Simulation summary

[PBEsol on HSE06 geometries] diamond cubic Si (Fd-3m, #227), Zn on a lattice site, charge 0, spin 1, about C3v symmetry, nucleus: Si with 4 Si at 2.33 to 2.36 Å, 3.95 Å from the atom with the most spin, mean of 3 alike (remark: the ground state is unsure; sensitive to the k-mesh; the isotropic part lacks core polarization): ²⁹Si isotropic hyperfine coupling constant = 1.53 MHz, axial component b of the ²⁹Si hyperfine tensor (A∥ = a + 2b) = -0.67 MHz
[HSE06 on r2SCAN geometries] amorphous ternary oxide containing indium and zinc in a mole ratio of 1 to 1, O atom (bonded to 3 In and 1 Zn; to 2 In and 1 Zn without the defect; 3.68 Å from the defect) at interstitial H (charge +1; as a hydroxyl; nearest metals In at 2.6 Å, Zn at 2.6 Å, In at 2.7 Å, In at 2.9 Å and In at 3.0 Å) (remark: such values missed their lab check; a learned potential made the glass; includes a lasting rearrangement of the glass): ¹⁷O NMR quadrupolar coupling parameter C_Q = 2.92 MHz
[r2SCAN] PSnSr (P4/nmm, #129) (remark: without dispersion, so weakly bound layers or chains may lie too far apart): cell length a = 4.379 angstrom, length of lattice vector c = 8.980 angstrom [experiment: a = 4.345, c = 8.942 Å (NbCrN type)]
[r2SCAN+rVV10] Si0.5Ge0.5(100)-(2×1):H (1 H per dimer atom), reaction Ge2H6 → GeH2(GeH3)* + H* (opening one of the surface's Si-Ge bonds), 1.22 nm² surface unit cell (remark: one random arrangement of the alloy): length of the new Ge-Ge bond in the product = 2.42 Å, r(H–Si) for the bond formed, product structure = 1.49 angstrom
[HSE06 on r2SCAN geometries] InGaZnO4 with an amorphous structure, Zn atom (bonded to 4 O; 3.66 Å from the defect) at an O vacancy holding one H (charge -1; as H on metal; the missing O was bonded to 1 In, 1 Ga and 1 Zn; nearest metals Ga at 1.4 Å, In at 1.7 Å, Zn at 2.2 Å, Zn at 3.3 Å and In at 3.5 Å) (remark: such values missed their lab check; a learned potential made the glass; metals trap two of the electrons, and in HSE06 such forms are almost never as stable as charge +1): ⁶⁷Zn NMR quadrupolar coupling parameter C_Q = -24.0 MHz
[r2SCAN + Boltzmann transport with a constant mean free path] Ge3Rh5 (Pbam, #55), r2SCAN cell and atomic positions, with b > a > c (remark: not checked against measurements): transverse Lorentz-force magnetoresistance Δρ/ρ (mean over three axes, B × MFP = 100 T nm) = 2.8 %, transverse Lorentz-force magnetoresistance Δρ/ρ (mean over three axes, B × MFP = 1000 T nm) = 59 %, longitudinal orbital magnetoresistance Δρ/ρ at Bℓ = 100 T nm, averaged over three axes = 1.2 %, longitudinal orbital magnetoresistance Δρ/ρ at Bℓ = 1000 T nm, averaged over three axes = 23 %
[r2SCAN+rVV10//rev-vdW-DF2] the reaction CHNH* → CNH* + H* on Si-terminated NbSi2(10-12) (remark: the same calculation in rev-vdW-DF2 missed its lab check): energy barrier for the surface reaction from the adsorbed initial state = 1.15 eV
[HSE06 ΔSCF on r2SCAN+rVV10 geometries] α-cristobalite SiO2(101) with 4.9 single silanols per nm², C atom (in C12H31AlN3; bonded to 3 H and C; 1.6 Å above the adsorbate-free surface's top heavy atom; one of 3 alike) of reacted Al(NEt2)3 (turned into C12H31AlN3 (with H from the slab, on O)), coverage 0.61 per nm² (remark: not checked against measurements; other products may be lower): core-level C 1s binding-energy shift (relative to C bonded to 3 H and C in gaseous Al(NEt2)3) = -0.06 eV
[r2SCAN on r2SCAN+rVV10 geometries] pristine Cu(111), Mo atom (in Cl2Mo; bonded to 2 Cl, and to 4 Cu of the surface) of the adsorbed product of the step MoCl3* → MoCl2* + Cl* (earlier: MoCl5 dissociates at its bond to Cl, then the fragment gives Cl to the face), θ = 1.14 nm⁻² (remark: the product may have lower forms): ground-state Bader charge of Mo = 0.98 e, net Bader charge of the core-ionized molybdenum atom, core-hole charge included = 0.77 e, local spin moment m_s(Mo) in the ground state = 2.70 μ_B, local spin moment m_s(Mo) with the core hole present = 2.91 μ_B, ΔN_Bader of the adsorbate (core-hole state minus ground state, overestimates charge transfer) = 1.12
[LAK on r2SCAN geometries] amorphous oxide with a metal composition of In:Ga:Zn = 2:3:1, In atom (bonded to 6 O; to 5 O without the defect; 3.51 Å from the defect) at an O vacancy holding two H (charge +2; as one H on metal and a hydroxyl; the missing O was bonded to 2 In, 1 Ga and 1 Zn; nearest metals Ga at 1.8 Å, In at 2.2 Å, Zn at 2.5 Å, In at 2.5 Å and In at 3.6 Å) (remark: such values missed their lab check, which had only other elements; a learned potential made the glass): ¹¹⁵In nuclear quadrupole coupling constant (C_Q) = 370 MHz
[r2SCAN] HfO2 (Pca21), Si migration by the interstitial mechanism, path: the lowest for long-range travel along one line, charge 0 (remark: a rival form or path lies close; not checked against measurements): E_m(ΔV/V_0 = -1.5%, hydrostatic strain) = 1.627 eV, E_m(ΔV/V_0 = +1.5%, hydrostatic strain) = 1.209 eV, diffusion barrier at -2% equibiaxial strain in the (001) plane = 1.589 eV, diffusion barrier under uniaxial [100] loading, strain -1% = 1.401 eV, diffusion barrier under uniaxial [100] loading, strain +1% = 1.416 eV
[HSE06 on r2SCAN+rVV10 geometries] substitutional La on the Hf site with a paired O vacancy at the 180° domain boundary on the (100) plane in polar Pca2₁ Hf0.5Zr0.5O2, with the tetragonal pattern reversed and the polar layers in register, cations ordered in planes that alternate along c, charge +1, defect at (0, 0, 0) and (0.25, -0.25, 0.25) of the non-polar parent's cell, 3-fold O site, one defect per 51 Å² of wall, wall moving with oxygen crossing the cation plane (remark: not checked against measurements; the defect changes its form as the wall passes; a layer can be half reversed, so the wall's places are only nominal; the defect's form is only metastable; the wall slides freely from some places; a well on the path isn't counted; uncorrected for its images' field, which can attract the wall): highest overall energy barrier for domain-wall motion past the defect in the easier direction = 1.773 eV, highest overall energy barrier for domain-wall motion past the defect in the harder direction = 1.807 eV
[r2SCAN-D4//ωB97X-D3(BJ)] gas-phase dissociative electron attachment e⁻ + AlMe(NHtBu) → AlMe + NHtBu⁻ (remark: not checked against measurements): thermodynamic energy threshold E_thr at 0 K = 2.22 eV
[r2SCAN] Al-rich (1 1 1) antiphase boundary with displacement vector 1/2[1 -1 1] in CsCl-type ScAl (remark: not checked against measurements): antiphase boundary energy at the chemical potential of elemental Al = 0.473 J/m2
[HSE06] Ga2LiRh (Fm-3m, #225) (remark: not checked against measurements): total Fermi surface area, summed over both spins = 37.2 Å⁻², ⟨v_F⟩ = 11.2 ×10⁵ m/s, DOS at E_F = 0.288 states/(eV atom)
[LAK on r2SCAN geometries] amorphous ternary oxide containing gallium and zinc in a mole ratio of 1 to 1, Zn atom (neighbours O at 1.93, 2.00 and 2.02 Å; H at 1.96 Å; nearest metal Ga at 2.92 Å; 1.96 Å from the defect) at an O vacancy holding one H (charge 0; as H on metal; the missing O was bonded to 2 Ga and 1 Zn; nearest metals Ga at 1.8 Å, Zn at 2.0 Å, Ga at 2.9 Å, Zn at 3.0 Å and Zn at 3.1 Å) (remark: not checked against measurements; a learned potential made the glass; the isotropic part lacks core polarization; this form is never the stable one in HSE06): isotropic HFCC of ⁶⁷Zn = 76.5 MHz, ⁶⁷Zn hyperfine principal value (smallest in magnitude) = 68.0 MHz, principal value of A(⁶⁷Zn) with the second-largest magnitude = 74.7 MHz, largest-magnitude ⁶⁷Zn A-tensor principal component = 86.8 MHz
[rev-vdW-DF2] dissociation of SiH3I* into SiH2I* and H* on the Si-terminated TiSi(210) surface (lattice parameters b < c < a) (remark: not checked against measurements): ΔE_rxn (species adsorbed separately) = 0.04 eV
[rev-vdW-DF2] substitutional P impurity at a lattice site 4.6 Å beneath the (110) surface of Nb: height of the phosphorus atom over the uppermost atoms of the pristine surface = -4.60 angstrom, off-site relaxation distance of phosphorus = 0.02 angstrom, P–Nb nearest-neighbour distance = 2.80 angstrom, Bader net atomic charge Q(P) = -1.23 e, max. host atom displacement = 0.10 angstrom
[PBEsol ΔSCF on HSE06 geometries] (0001) GaN capped with HfO2, O atom (bonded to 2 Hf at 1.95 to 2.05 Å with an angle of 103°; 1.8 Å into the amorphous HfO2 from the interface at the N face (000-1) of GaN) in a stack (remark: atoms' shifts narrowly missed their lab check; one small model of the interface): O 1s chemical shift from the average binding energy in the bulk-like region of the amorphous HfO2 = -0.71 eV, O 1s BE shift due to initial-state effects, relative to the average BE inside the a-HfO2 layer = -0.46 eV, screening contribution to the O 1s binding energy shift relative to the average in the amorphous HfO2 interior = -0.25 eV
[r2SCAN] amorphous In-Ga-Zn oxide (In:Ga:Zn = 1:3:6), Zn atom (bonded to 3 O; to 4 O without the defect; 1.55 Å from the defect) at an O vacancy (charge 0; the missing O was bonded to 1 Ga and 3 Zn; nearest metals Zn at 1.5 Å, Zn at 1.6 Å, Zn at 1.9 Å, Ga at 2.6 Å and Zn at 3.1 Å) (remark: such values missed their lab check; a learned potential made the glass; includes a lasting rearrangement of the glass): ⁶⁷Zn NMR quadrupolar coupling parameter C_Q = -16.1 MHz, asymmetry parameter η of the electric field gradient tensor = 0.64
[r2SCAN+rVV10] bare TiSi2 (C54) (001), tricarbonyl(trimethylenemethane)ruthenium adsorbed on a full inhibitor layer of butanethiol (bound by BuSH → C4H9S* + H*; 5.1 per nm²), 1.57 nm² surface unit cell (remark: the slab has a lower form): closest O···H contact, O of the molecule to H of an inhibitor = 2.44 angstrom, precursor Ru height above the top non-hydrogen atom of the undisturbed layer = 2.1 angstrom, sum of the Bader net atomic charges over the adsorbed molecule = -0.01 e
[harmonic transition-state theory on r2SCAN+rVV10//rev-vdW-DF2] H2O* + Cl* → HCl* + OH* step on the (110) surface of IrAl with mixed Al/Ir termination (remark: the same calculation in rev-vdW-DF2 missed its lab check on barriers; no saddle, and the path may rise further): log₁₀(k_1/s⁻¹), forward step, per site with θ = 1 for each adsorbed reactant, T = 200 °C = 3.1, log₁₀(k_1/s⁻¹), forward step, per site with θ = 1 for each adsorbed reactant, T = 300 °C = 4.6, log₁₀(k_1/s⁻¹), forward step, per site with θ = 1 for each adsorbed reactant, T = 400 °C = 5.6, log10(k_rev/s⁻¹) at 300 °C, per site at unit coverages = 10.7
[ωB97M-V//ωB97X-D3(BJ)] gas-phase dissociation MoO2(acac)⁺ → MoO2⁺ + acac, acac: acetylacetonato (remark: not checked against measurements): E_diss at 0 K = 6.59 eV
[r2SCAN+rVV10//rev-vdW-DF2] cyclo[CH2CH2CH2CHCH] adsorbed on Mo(111) (remark: the same calculation in rev-vdW-DF2 missed its lab check): ΔE_ads (negative for stable adsorption) = -1.97 eV, formation energy relative to CH4(g) and H2(g) = 3.46 eV
[PBEsol on r2SCAN+rVV10 geometries] substitutional Zr on the Ga site at the 180° domain wall lying in the (21-30) plane of wurtzite GaN, IDB*, kink density 1 per 2.5 cells, wall displacement via kink migration, charge +1, wall coverage one defect per 87 Å² (remark: not checked against measurements): clean-wall barrier for an equal wall area = 1.095 eV
[rev-vdW-DF2] the reaction Ni(tmeda)Cl* → NiCl* + tmeda* on Si-terminated NiSi2(111), tmeda: tetramethylethylenediamine (remark: this method puts whole depositions too far uphill): ΔE_rxn (species adsorbed separately) = -0.16 eV
[ωB97M-V/SMD//B3LYP-D4] first intermediate in the aqueous cleavage of the Si-O bond of SiF3-OH by acid hydrolysis with H3O⁺, 3 further explicit waters, etchant at 1 mol/L, associative path; at this point: adduct: Wiberg bond order between the central Si and the leaving O = 0.69, charge of the central Si in Knizia's intrinsic atomic orbital scheme = 2.06 e, net atomic charge of the leaving O from IAO population analysis = -0.86 e
[r2SCAN + T-matrix and Boltzmann transport] beta-N4Si3, H at the N position, +2 charged defects on the threefold-axis N site (2c), 1×10^20 per cm³, phonon scattering by free carriers not included, mean over crystal directions (remark: this method missed its lab check on dopants that give free carriers; this method makes the pure crystal's conductivity far too high; rough, as a distortion around the defect is nearly unstable): lattice thermal conductivity at room temperature with defect scattering from the mass difference only = 192 W/mK
[CCSD(T)//ωB97X-D3(BJ)] the gas-phase ligand exchange Ir(CH2CHCH2)(CO)3 + AlCl3 → IrCl(CO)3 + Al(CH2CHCH2)Cl2 (remark: not checked against measurements): enthalpy change of the reaction at 298 K = 91.5 kJ/mol
[r2SCAN-D4//ωB97X-D3(BJ)] the gas-phase dissociative ionization e⁻ + Ir(dmae) → Ir⁺ + dmae + 2 e⁻, dmae: 2-dimethylaminoethoxo (remark: not checked against measurements; a ground state's spin is unsure): thermodynamic energy threshold E_thr at 0 K = 12.09 eV
[r2SCAN+rVV10] CoCp(CO)2 adsorbed on hydroxylated monoclinic ZrO2(-111), with 4.5 bridging OH per nm², 0.75 intact molecules per nm²: shortest bond from adsorbate O to surface Zr = 2.68 angstrom, O-H(surf)···O hydrogen bond length (shortest, H···O) = 1.94 angstrom, largest Δd(Co-C) on adsorption = -0.045 angstrom, largest C-C bond length change, adsorbed minus free molecule = 0.028 angstrom
[scalar-relativistic ωB97M-V] free pair of neutral oxygen and neon atoms, most stable electronic state found, E = 0 for the dissociated atoms (remark: not checked against measurements): interaction energy ΔE_int at 2.2 Å = 0.127 eV, interaction energy ΔE_int at 2.4 Å = 0.042 eV, interaction energy ΔE_int at 2.6 Å = 0.010 eV